Relaxed structures from a DFT study of these cases:
- bulk polar (Pca21) ZrO2; stress-free
- bulk rock-salt TiN; stress-free
- a shorted capacitor of polar (Pca21) ZrO2 (001) between Ti-ended TiN(111) electrodes; 8 cation planes thick, rock-salt TiN strained to fit the film, abrupt single-domain model

They can include metastable forms, forms that only their symmetry keeps from distorting, and reference structures, such as a clean host or a free molecule. Many lattices were held, and may come from another functional. Learned potentials proposed many of the starting structures, and made any amorphous part.

A periodic stack of film and electrode (30 N, 90 O, 40 Ti and 48 Zr atoms), relaxed in r2SCAN+rVV10 with its third lattice vector free:
208
Lattice="5.2694 0 0 0 15.1772 0 0.3516 4.6298 29.9354" pbc="T T T"
Zr 5.266 5.062 0
O 0.932 1.55 0.729
O 3.545 6.008 0.737
O 3.572 11.101 0.777
O 0.95 11.601 0.84
O 0.908 6.624 0.88
O 3.564 0.971 0.951
O 4.173 3.579 1.059
O 1.532 3.991 1.051
O 4.091 8.624 1.055
O 4.082 13.697 1.088
O 1.417 14.129 1.103
O 1.488 9.022 1.178
Zr 0.161 2.531 2.422
Zr 2.801 5.017 2.427
Zr 2.807 10.07 2.435
Zr 0.164 12.714 2.444
Zr 0.164 7.711 2.475
Zr 2.796 15.053 2.484
O 4.552 6.029 3.243
O 4.545 0.964 3.34
O 1.904 1.532 3.266
O 1.912 6.614 3.302
O 4.571 11.078 3.278
O 1.93 11.69 3.288
O 3.813 3.636 3.664
O 1.177 3.926 3.659
O 3.831 8.699 3.696
O 1.207 9.024 3.743
O 3.847 13.725 3.722
O 1.193 14.054 3.725
Zr 2.51 2.593 4.973
Zr 5.146 4.981 4.964
Zr 2.502 7.669 5.014
Zr 5.136 10.047 5.018
Zr 2.498 12.713 5.025
Zr 5.14 15.089 5.033
O 3.387 0.943 5.808
O 0.767 1.571 5.8
O 3.399 6.002 5.778
O 0.754 6.634 5.79
O 3.382 11.054 5.802
O 0.75 11.699 5.81
O 4.111 3.616 6.243
O 1.475 3.962 6.242
O 4.093 8.671 6.273
O 1.457 9.024 6.289
O 4.09 13.727 6.29
O 1.459 14.082 6.29
Zr 0.184 2.608 7.534
Zr 2.821 4.975 7.526
Zr 0.181 7.659 7.549
Zr 2.812 10.032 7.561
Zr 0.179 12.726 7.569
Zr 2.815 15.099 7.562
O 1.931 1.585 8.337
O 4.568 5.993 8.325
O 1.941 6.642 8.317
O 4.569 11.053 8.333
O 1.934 11.703 8.339
O 4.573 16.117 8.331
O 3.859 3.613 8.813
O 1.226 3.969 8.813
O 3.861 8.671 8.827
O 1.224 9.021 8.83
O 3.861 13.735 8.839
O 1.225 14.086 8.84
Zr 2.5 2.612 10.093
Zr 5.133 4.968 10.088
Zr 2.502 7.659 10.092
Zr 5.137 10.031 10.099
Zr 2.5 12.73 10.106
Zr 5.135 15.099 10.104
O 3.386 5.996 10.88
O 0.745 6.637 10.866
O 3.382 11.06 10.879
O 0.749 11.698 10.888
O 3.38 16.121 10.881
O 0.751 16.761 10.887
O 4.088 3.613 11.375
O 1.452 3.967 11.375
O 4.089 8.673 11.37
O 1.455 9.019 11.369
O 4.087 13.737 11.384
O 1.453 14.085 11.383
Zr 2.829 4.964 12.645
Zr 0.193 7.664 12.636
Zr 2.823 10.027 12.638
Zr 0.192 12.735 12.649
Zr 0.192 2.611 12.651
Zr 2.828 15.093 12.651
O 1.93 6.645 13.43
O 4.552 11.058 13.447
O 4.565 16.108 13.447
O 4.553 6.001 13.468
O 1.914 11.693 13.464
O 1.918 16.757 13.471
O 3.898 3.57 13.927
O 1.265 4.007 13.928
O 3.909 8.638 13.905
O 1.27 9.056 13.907
O 3.903 13.693 13.931
O 1.273 14.123 13.922
Zr 2.421 2.646 15.217
Zr 5.057 4.928 15.212
Zr 2.46 7.689 15.18
Zr 5.076 10.003 15.185
Zr 2.431 12.753 15.206
Zr 5.077 15.051 15.205
O 1.122 6.302 16.134
O 3.748 16.447 16.145
O 3.755 6.335 16.203
O 1.116 11.356 16.208
O 3.749 11.39 16.18
O 1.11 16.417 16.214
O 1.156 8.814 16.397
O 3.793 8.87 16.417
O 1.138 13.876 16.434
O 3.771 13.928 16.444
O 1.128 3.759 16.457
O 3.764 3.816 16.458
Zr 2.402 5.156 17.483
Zr 5.124 7.519 17.481
Zr 2.455 10.16 17.47
Zr 5.081 12.558 17.484
Zr 2.458 15.248 17.497
Zr 5.032 17.601 17.491
Ti 0.99 6.087 20.016
Ti 3.609 7.605 20.03
Ti 0.993 9.146 20.033
Ti 3.616 16.735 20.035
Ti 3.652 4.577 20.092
Ti 3.658 10.68 20.063
Ti 1.026 12.192 20.079
Ti 3.636 13.702 20.058
Ti 0.973 15.225 20.055
Ti 1.015 18.244 20.098
N 1.851 7.618 21.122
N 4.503 9.128 21.128
N 1.895 4.591 21.194
N 4.5 6.107 21.152
N 1.895 10.65 21.166
N 4.533 12.201 21.187
N 1.873 13.724 21.162
N 4.485 15.225 21.155
N 1.864 16.724 21.176
N 4.528 18.23 21.201
Ti 2.744 6.103 22.349
Ti 5.39 7.618 22.321
Ti 2.753 9.143 22.334
Ti 5.391 10.66 22.334
Ti 5.398 4.584 22.375
Ti 2.752 12.186 22.353
Ti 5.377 13.708 22.378
Ti 2.753 15.225 22.357
Ti 5.385 16.734 22.379
Ti 2.764 18.243 22.388
N 3.635 4.581 23.61
N 0.997 6.09 23.582
N 3.63 7.61 23.567
N 0.994 9.136 23.559
N 3.629 10.663 23.568
N 0.992 12.186 23.579
N 3.624 13.705 23.596
N 0.996 15.22 23.612
N 3.637 16.735 23.615
N 1.007 18.246 23.617
Ti 4.524 6.1 24.806
Ti 1.864 7.615 24.79
Ti 4.508 9.134 24.785
Ti 1.861 10.68 24.795
Ti 4.495 12.175 24.816
Ti 1.889 13.698 24.82
Ti 1.887 4.581 24.875
Ti 4.496 15.218 24.852
Ti 1.873 16.728 24.872
Ti 4.529 18.26 24.875
N 5.406 7.618 25.946
N 2.765 9.139 25.94
N 5.389 4.595 26.043
N 2.754 6.111 26.031
N 5.359 10.65 25.976
N 2.715 12.179 26.006
N 5.364 13.687 26.026
N 2.782 15.23 26.044
N 5.427 16.712 26.091
N 2.758 18.258 26.072
Ti 3.684 7.634 27.049
Ti 1.022 9.121 27.028
Ti 0.931 6.148 27.138
Ti 3.586 10.66 27.087
Ti 0.926 12.146 27.13
Ti 3.557 13.675 27.146
Ti 1.052 15.139 27.12
Ti 3.675 16.758 27.116
Ti 3.668 4.612 27.196
Ti 1.021 18.258 27.195
O 1.888 7.702 28.267
O 4.539 9.141 28.269
O 4.477 6.224 28.431
O 1.816 10.642 28.381
O 4.384 12.125 28.36
O 1.767 13.563 28.45
Zr 2.984 7.097 29.909
Zr 2.859 12.243 29.854
Zr 5.553 14.753 29.889
Zr 2.873 17.31 29.908
Zr 5.509 19.766 29.856

A periodic stack of film and electrode (30 N, 90 O, 40 Ti and 48 Zr atoms), relaxed in r2SCAN+rVV10 with its third lattice vector free:
208
Lattice="5.2694 0 0 0 15.1772 0 -1.9979 -6.4092 29.9328" pbc="T T T"
O 3.588 6.025 0.83
O 0.953 6.469 0.818
O 3.574 11.082 0.807
O 0.937 11.562 0.801
O 3.622 1.013 0.886
O 0.985 1.39 0.876
O 4.055 3.556 1.073
O 1.417 3.886 1.079
O 4.066 8.601 1.057
O 1.428 8.966 1.062
O 4.053 13.682 1.071
O 1.425 14.024 1.068
Zr 2.726 -0.11 2.418
Zr 0.089 2.501 2.42
Zr 2.737 4.938 2.407
Zr 0.103 7.562 2.401
Zr 2.743 10 2.402
Zr 0.104 12.635 2.4
O 4.467 0.929 3.327
O 1.83 1.462 3.323
O 4.478 5.981 3.294
O 1.843 6.528 3.286
O 4.484 11.036 3.274
O 1.847 11.591 3.275
O 3.741 3.585 3.673
O 1.106 3.861 3.675
O 3.752 8.64 3.661
O 1.116 8.924 3.66
O 3.744 13.704 3.668
O 1.109 13.984 3.67
Zr -0.187 -0.145 4.988
Zr 2.448 2.533 4.989
Zr -0.187 4.913 4.98
Zr 2.45 7.593 4.972
Zr -0.185 9.972 4.968
Zr 2.447 12.652 4.973
O 3.343 0.892 5.812
O 0.71 1.495 5.816
O 3.34 5.949 5.796
O 0.707 6.56 5.791
O 3.337 11.002 5.78
O 0.702 11.619 5.785
O 1.413 -1.167 6.249
O 4.048 8.612 6.242
O 1.413 8.954 6.239
O 4.044 13.668 6.247
O 4.049 3.554 6.253
O 1.413 3.897 6.254
Zr 2.755 -0.145 7.529
Zr 0.126 2.537 7.533
Zr 2.762 4.914 7.528
Zr 0.123 7.595 7.52
Zr 2.757 9.973 7.518
Zr 0.122 12.653 7.523
O 4.505 0.882 8.334
O 1.872 1.511 8.338
O 4.511 5.937 8.325
O 1.874 6.571 8.323
O 4.507 10.993 8.313
O 1.874 11.632 8.315
O 3.796 -1.506 8.803
O 1.159 -1.163 8.809
O 3.803 3.555 8.814
O 1.17 3.898 8.815
O 3.796 8.612 8.804
O 1.162 8.957 8.798
Zr -0.189 -0.144 10.075
Zr 2.453 2.546 10.08
Zr -0.182 4.91 10.077
Zr 2.445 7.599 10.071
Zr -0.194 9.965 10.067
Zr 2.441 12.664 10.069
O 3.328 0.881 10.872
O 0.701 1.516 10.876
O 3.332 5.936 10.866
O 0.692 6.575 10.866
O 3.317 10.994 10.856
O 0.681 11.635 10.856
O 4.028 -1.504 11.345
O 1.394 8.959 11.343
O 1.398 -1.16 11.364
O 4.051 3.558 11.371
O 1.415 3.897 11.372
O 4.032 8.613 11.363
Zr 0.112 -2.507 12.605
Zr 2.766 -0.139 12.628
Zr 0.148 2.537 12.628
Zr 2.784 4.922 12.626
Zr 0.133 7.596 12.627
Zr 2.746 9.961 12.605
O -0.737 0.851 13.396
O 1.9 6.606 13.395
O -0.8 11.012 13.425
O 1.837 11.622 13.422
O 1.875 1.513 13.467
O -0.755 5.939 13.455
O 3.825 -1.539 13.893
O 1.193 -1.144 13.915
O 3.849 3.515 13.924
O 1.216 3.94 13.924
O 3.828 8.599 13.917
O 1.189 8.996 13.894
Zr 2.334 -2.519 15.179
Zr -0.248 -0.202 15.176
Zr 2.374 2.63 15.22
Zr -0.257 4.827 15.215
Zr 2.384 7.661 15.181
Zr -0.306 9.977 15.182
O 3.702 1.203 16.023
O 1.071 6.247 16.021
O 1.102 1.183 16.18
O 3.744 6.279 16.16
O 0.999 11.289 16.156
O 3.631 11.346 16.167
O 3.653 -1.317 16.348
O 1.01 8.776 16.348
O 1.082 -1.379 16.471
O 1.065 3.714 16.486
O 3.703 3.742 16.484
O 3.716 8.839 16.477
Zr -0.362 -2.593 17.544
Zr 2.466 0.002 17.519
Zr -0.214 2.203 17.504
Zr 2.439 5.281 17.516
Zr -0.164 7.436 17.514
Zr 2.263 10.048 17.541
O 1.122 -3.319 18.85
O 3.446 1.569 18.799
O 0.819 5.852 18.804
O 3.756 10.713 18.858
O 0.863 3.037 19.038
O 3.501 4.371 19.035
Ti -0.82 -0.112 19.965
Ti 1.816 7.521 19.96
Ti 1.867 -1.65 20.116
Ti 1.81 1.44 20.112
Ti -0.832 5.976 20.098
Ti -0.77 9.064 20.126
Ti -0.693 -3.163 20.217
Ti -0.905 2.996 20.22
Ti 1.734 4.422 20.217
Ti 1.938 10.574 20.224
N 0.121 -1.596 21.226
N 2.735 -0.1 21.216
N 0.05 1.411 21.214
N 2.686 6.002 21.222
N 0.099 7.508 21.219
N 2.754 9.004 21.227
N 2.784 -3.094 21.277
N 2.647 2.937 21.319
N 0.016 4.479 21.318
N 0.147 10.504 21.278
Ti 3.638 -1.585 22.402
Ti 0.953 -0.096 22.396
Ti 3.573 1.402 22.427
Ti 0.937 6.016 22.429
Ti 3.586 7.511 22.401
Ti 1.006 8.994 22.409
Ti 3.652 -4.639 22.488
Ti 1.014 -3.127 22.482
Ti 0.942 2.931 22.477
Ti 3.576 4.474 22.472
N 1.869 -4.652 23.684
N -0.771 -3.117 23.683
N 1.859 -1.6 23.666
N -0.791 -0.088 23.656
N 1.827 1.42 23.667
N -0.821 2.938 23.674
N 1.811 4.475 23.677
N -0.814 5.994 23.67
N 1.843 7.499 23.66
N -0.768 9.011 23.669
Ti 0.11 -4.649 24.922
Ti 2.747 -3.126 24.919
Ti 0.09 -1.61 24.897
Ti 2.717 -0.089 24.884
Ti 0.073 1.425 24.901
Ti 2.702 2.942 24.908
Ti 0.068 4.46 24.904
Ti 2.71 5.984 24.899
Ti 0.083 7.507 24.893
Ti 2.721 9.016 24.907
N -1.643 -4.648 26.123
N 0.972 -3.137 26.099
N -1.687 -1.596 26.083
N 0.956 -0.076 26.088
N -1.664 1.425 26.109
N 0.959 2.943 26.111
N -1.703 4.453 26.092
N 0.932 5.986 26.081
N -1.67 7.505 26.098
N 0.99 9.009 26.124
Ti 1.866 -4.65 27.213
Ti -0.787 -3.1 27.213
Ti 1.821 -1.597 27.184
Ti -0.797 -0.092 27.193
Ti 1.846 1.438 27.194
Ti -0.793 2.943 27.199
Ti 1.812 4.473 27.194
Ti -0.829 5.968 27.188
Ti 1.848 7.482 27.207
Ti -0.771 9.007 27.202
Zr 0.524 -3.941 29.911
Zr 3.171 -1.463 29.903
Zr 0.541 1.125 29.895
Zr 3.183 3.618 29.896
Zr 0.547 6.211 29.9
Zr 3.156 8.707 29.903
